Computed values

OH-terminated α-cristobalite SiO$_2$(101), 4.9 single SiOH/nm², reaction O-Hf(MeCp)2(OMe)* → O-HfH(MeCp)2* + H2C=O (β-hydride elimination; following O-H* + Hf(MeCp)2Me(OMe) → O-Hf(MeCp)2(OMe)* + CH4; the grafted Hf is bonded to one O of the surface), surface cell area 1.63 nm² by HSE06-D3(BJ)//r²SCAN+rVV10 (remark: not checked against measurements; a lower path may exist) => activation energy barrier (E$_a$) 2.76 eV, E$_a$,rev (from adsorbed products) 0.48 eV
H-terminated Si(100)-(2×1), one H per dimer atom, etch step F2(g) → F (on a further Si and a further Si) + F (on the site's own Si), with the surface's Si-Si parted (the first reaction of F2 near the Si-Si back bond of (*Si)2SiF2; once the site has reacted with 1 HF), surface unit cell of 1.18 nm² by r²SCAN+rVV10 (remark: this method missed its lab check on barriers; another bond may react more easily; no saddle was found) => activation energy from the initial state 0.00 eV